Pb3Sn3SeS5 (Cm), -0.75% biaxial strain in the (100) plane by DFT (r2SCAN) → strain energy Es 0.518 meV atom⁻¹, average in-plane normal stress (+ tensile, − compressive) -0.416 GPa
Cs3TlF4 (R3m, No. 160), +1% biaxial strain parallel to (0001) by DFT-PBEsol → strain energy Es 0.498 meV atom⁻¹, average in-plane normal stress (+ tensile, − compressive) 0.308 GPa
YTlSSe (P-6m2, No. 187), -3.6% [0001] uniaxial strain, lateral dimensions fixed by PET-MAD-S 1.6 (machine-learned potential) → strain energy Es 8.335 meV atom⁻¹, σ (uniaxial, tension positive) -2.748 GPa
CuAgHgSnS4 (I-4, No. 82), +2.25% biaxial strain parallel to (001) by DFT (r2SCAN) → strain energy Es 3.783 meV atom⁻¹, average in-plane normal stress (+ tensile, − compressive) 1.167 GPa
Sn2O3 (P21/c), -1.5% biaxial strain in the (001) plane by DFT (r2SCAN) → strain energy Es 4.402 meV atom⁻¹, average in-plane normal stress (+ tensile, − compressive) -3.390 GPa
RbTaF6 (Fm-3m, No. 225), -1% uniaxial strain parallel to [001] by DFT (r2SCAN) → strain energy Es 0.320 meV atom⁻¹, σ (uniaxial, tension positive) -0.404 GPa
GaAl2As3 (P3m1, No. 156), +1% biaxial strain parallel to (10-10) by GFN1-xTB (tight binding) → strain energy Es 1.541 meV atom⁻¹, average in-plane normal stress (+ tensile, − compressive) 1.084 GPa
ordered In0.75Al0.25Sb0.75As0.25 (Cm, No. 8), -1.5% [100] uniaxial strain, lateral dimensions fixed by DFT-PBEsol → strain energy Es 1.873 meV atom⁻¹, σ (uniaxial, tension positive) -1.288 GPa